Calculated properties

formula & symmetry & functional & remark & mixing enthalpy with respect to Fm$\bar{3}$m CeS$_2$ and Fm$\bar{3}$m SnS$_2$ [meV/atom] \\
\hline
SnCeS$_4$ & P4/mmm & r²SCAN & doubtful: the cell and its end members may not have kept one structure & 19.58 \\